Computed values

- tetragonal Au5InTe (P4/mmm): r2SCAN R(450 nm) 60 %, R(550 nm) 66 %, R(633 nm) 72 %, R(650 nm) 72 %
- Sm2Fe17H3 (R-3m): r2SCAN average Bader volume of Sm 17.2 Å^3, average Bader volume of Fe 13.0 Å^3, average Bader volume of H 4.7 Å^3